Simulation summary

(101)-oriented PdSr2 surface (space group I4/mcm), 10.1 Å thick film
functional: r2SCAN+SOC
theoretical electronic band gap: 0.0 eV

(110)-oriented Ag2SbTe2Se surface (space group Cmc2_1), 12.4 Å thick film
functional: r²SCAN
work function Φ: 5.3 eV

(11-20)-oriented GaRhCaSr surface (space group R3m), 4.3 Å thick film
functional: r²SCAN
remark: doubtful
average DOS within approximately ±0.2 eV of the Fermi level: 0.613 states/eV per atom

(100)-oriented GaAg3Pd4 surface (space group I4/mmm), 8.3 Å thick film
functional: PBEsol
average DOS within approximately ±0.2 eV of the Fermi level: 0.307 states/eV per atom